Simulation summary

transition-state theory on HSE06-D3(BJ)//r²SCAN+rVV10 (no better than guessing on published processes) run on amorphous WO3 with 4.1 OH per nm² (a model of tungsten's native oxide) versus amorphous HfO2 with 6.7 OH per nm², initial uptake of tetrakis(dimethylamido)hafnium after the inhibitor bis(dimethylamino)dimethylsilane (100 Pa; a full layer wherever it stays), precursor at 10 Pa (remark: r2SCAN+rVV10 missed its lab check on sticking probabilities; first steps on ideal surfaces, not a film's selectivity; one patch of a glass that a learned potential made; the limits are for a further step that takes 1 s or no time; this approach missed its lab check on selectivity; uptake on HfO2 is rough; uptake on oxidised W is rough) finished: lower limit of the base-10 logarithm of the rate of uptake on oxidised W relative to that on HfO2 at 150 °C = -11.5, lower limit of the base-10 logarithm of the rate of uptake on oxidised W relative to that on HfO2 at 250 °C = -9.0, lower limit of the base-10 logarithm of the rate of uptake on oxidised W relative to that on HfO2 at 350 °C = -7.3, upper limit of log10 of the uptake rate on oxidized W over that on HfO2 at 150 °C = -6.5, upper limit of log10 of the uptake rate on oxidized W over that on HfO2 at 250 °C = -4.9, upper limit of log10 of the uptake rate on oxidized W over that on HfO2 at 350 °C = -3.7